At the RPBE level, PtAsCu6 [Fm-3m, no. 225] (on the lattice of PdPtCu6) shows a density of states at the Fermi level of 0.389 states/eV per atom. At the AM05 level, ordered Ta0.5Nb0.5C [P-6m2, no. 187] (+2.25% biaxial strain in the (10-10) plane, other dimensions held) shows a density of states at the Fermi level of 0.852 states/eV per atom and a mean Fermi velocity of 3.545 10⁵ m/s. At the r²SCAN+rVV10 level, RhCu [P-6m2] shows a density of states at the Fermi level of 0.970 states/eV per atom, a mean Fermi velocity of 3.786 10⁵ m/s and a largest spin moment on one atom of 0.527 μB. According to r²SCAN, a 2D sheet of cadmium iron bromide (CdFeBr4) (on the lattice of MnFeBr4) has a density of states at the Fermi level of 0.841 states/eV per atom, a spin polarisation near the Fermi level of -100 % and a largest spin moment on one atom of 3.548 μB. At the GGA-PBE level, SbAuNAs [R3m, no. 160] (at 3 GPa) shows a density of states at the Fermi level of 0.325 states/eV per atom and a mean Fermi velocity of 4.883 10⁵ m/s. At the r²SCAN level, the Ru-Pd-Al compound RuPdAl2 [P4/mmm, no. 123] shows a density of states at the Fermi level of 0.184 states/eV per atom and a mean Fermi velocity of 8.217 10⁵ m/s. According to GGA-PBE, calcium zirconium carbide (CaZrC4) [P-1, no. 2] has a density of states at the Fermi level of 0.251 states/eV per atom. According to GGA-PBE, cubic NbSrO3 (-1.2% biaxial strain in the (001) plane) (remark: doubtful: the k-mesh, or the interpolation on it, may be too coarse) has a density of states at the Fermi level of 0.249 states/eV per atom. At the GGA-PBE level, NbSiC2 [P63mc] (at 4 GPa) shows a density of states at the Fermi level of 0.442 states/eV per atom. According to WC, HfTi2NiSi4 [Pm] (at 20 GPa) has a density of states at the Fermi level of 0.436 states/eV per atom. At the RPBE level, ZrCs2F4Br2 [P4/mmm, no. 123] shows a density of states at the Fermi level of 0.440 states/eV per atom. According to GGA-PBE, Pd2HgAg [C2/m] has a density of states at the Fermi level of 0.497 states/eV per atom, a mean Fermi velocity of 5.766 10⁵ m/s, a shear modulus (Hill average) of 32.07 GPa, a Young's modulus (Hill average) of 88.22 GPa, a Poisson's ratio (Hill average) of 0.375 and a longitudinal speed of sound in a polycrystal of 3.581 km/s. At the revPBE level, manganese telluride (MnTe) [P63/mmc, no. 194] (remark: doubtful: it relaxed to a cell whose proportions differ from the given one's by over 8%) shows a density of states at the Fermi level of 0.557 states/eV per atom, a mean Fermi velocity of 4.830 10⁵ m/s, a spin polarisation near the Fermi level of 25.08 % and a largest spin moment on one atom of 3.947 μB. Experimentally, MnTe (NiAs type, P63/mmc) has an ordered moment of 5 μB (for Mn). According to revPBE, SiGe [Fm-3m] (on the lattice of SiSn) has a density of states at the Fermi level of 0.589 states/eV per atom. According to r²SCAN, In2PN [R3m] has a density of states at the Fermi level of 0.105 states/eV per atom. At the rVV10 level, GaSb [I4mm] (at 1.5 GPa) shows a density of states at the Fermi level of 0.574 states/eV per atom and a mean Fermi velocity of 8.027 10⁵ m/s. According to rSCAN, lanthanum gold oxide (LaAuO2) [P-6m2, no. 187] has a density of states at the Fermi level of 0.279 states/eV per atom and a mean Fermi velocity of 3.184 10⁵ m/s. At the SCAN level, zirconium niobium carbide (ZrNbC2) [R-3m, no. 166] (+1.5% uniaxial strain along [0001]) shows a density of states at the Fermi level of 0.322 states/eV per atom and a mean Fermi velocity of 7.031 10⁵ m/s. According to LDA, tantalum carbide (TaC) [Fm-3m, no. 225] (on the lattice of ZrC) has a density of states at the Fermi level of 0.367 states/eV per atom and a mean Fermi velocity of 8.748 10⁵ m/s. According to GGA-PBE, rock salt VO [Fm-3m, no. 225] has a density of states at the Fermi level of 1.095 states/eV per atom and a mean Fermi velocity of 4.643 10⁵ m/s. At the GGA-PBE level, manganese gold gallium carbide (Mn6AuGaC2) [P4/mmm, no. 123] (+1% biaxial strain in the (100) plane, other dimensions held) shows a density of states at the Fermi level of 0.613 states/eV per atom, a spin polarisation near the Fermi level of -55.55 %, a largest spin moment on one atom of 2.730 μB, an energy relative to the unstrained cell of 2.977 meV/atom and a mean in-plane stress, positive in tension of 3.908 GPa. At the r²SCAN level, MgCoTe2 [P-4m2] (remark: not the ground state) shows a density of states at the Fermi level of 0.349 states/eV per atom and a mean Fermi velocity of 2.216 10⁵ m/s. According to GGA-PBE, vanadium tungsten carbide (VWC2) [P3m1, no. 156] (on the lattice of TaWC2) has a density of states at the Fermi level of 0.748 states/eV per atom and a mean Fermi velocity of 2.982 10⁵ m/s. According to LDA, strontium zirconium ruthenium oxide (Sr2ZrRuO6) [P4/mmm, no. 123] (remark: not the ground state) has a density of states at the Fermi level of 0.512 states/eV per atom and a largest spin moment on one atom of 0.000 μB. According to GGA-PBE, alpha-Sn [Fd-3m] has a density of states at the Fermi level of 0.081 states/eV per atom. At the r²SCAN level, PdPtGe2 [P4mm] (started as Pmm2) shows a density of states at the Fermi level of 0.150 states/eV per atom and an energy relative to the P4mm structure of 0.00 meV/atom. According to r²SCAN+SOC, PdCu3 [Pm-3m] (on the lattice of AuCu3) (remark: doubtful) has a density of states at the Fermi level of 0.425 states/eV per atom and a mean Fermi velocity of 6.525 10⁵ m/s. At the GGA-PBEsol level, the Fe-Co compound FeCo3 [Pm-3m, no. 221] shows a density of states at the Fermi level of 1.072 states/eV per atom, a mean Fermi velocity of 2.997 10⁵ m/s, a spin polarisation near the Fermi level of -61.05 % and a largest spin moment on one atom of 2.484 μB. At the GGA-PBEsol level, TaMoCN [Cm] shows a density of states at the Fermi level of 0.139 states/eV per atom. According to GGA-PBEsol, ruthenium cobalt nickel silicide (RuCoNiSi6) [I4mm, no. 107] has a density of states at the Fermi level of 0.333 states/eV per atom. According to LDA, CuZnInSb2 [Pmmm] (remark: doubtful) has a density of states at the Fermi level of 0.459 states/eV per atom. According to vdW-DF-C09, Mn6IrPt [P-6m2] (+1.5% biaxial strain in the (0001) plane) has a density of states at the Fermi level of 0.789 states/eV per atom.